Computed values

[rev-vdW-DF2//r2SCAN+rVV10] CoF2(110), vacancy left by removing a top Co atom (originally bonded to 5 F) and 2 F, 1.25 nm² cell (remark: not checked against measurements; its electronic state is in doubt): change in energy once the other metal atoms can change sites = -0.46 eV